Computed values

[DD-PBE0 on HSE06 geometries] c-Si, In–Fe defect pair (In_{Si}–Fe_{i}), charge +1, spin 2, about Cs symmetry, nucleus: Si with 4 Si at 2.34 to 2.40 Å and 1 Fe at 2.84 Å, 2.84 Å from the atom with the most spin, mean of 2 alike: ∫(ρ↑ − ρ↓) dV over the atom's Voronoi cell = 0.001 electrons